First-principles data

Within one-shot HSE06 on r2SCAN+rVV10 orbitals and geometries, a T-phase (P42/nmc) Hf0.5Zr0.5O2 (110) film with 6 layers of metal ions and vacuum on both sides (planes indexed in a 3.6 × 3.6 × 5.2 Å lattice, alternating hafnium and zirconium planes, 2 Cl replacing oxygen at each of 1 site(s) per 26 Å² per face) (remark: not checked against measurements; the film left that phase as it relaxed, and what it became depends on the search) is found to have a surface excess energy per unit area, averaged over the top and bottom surfaces and referenced to the crystal and free HCl and H2O at 0 K of 0.618 J/m² and an energy with respect to the bulk monoclinic (P21/c) phase and isolated HCl and H2O molecules at 0 K of 294.6 meV per cation.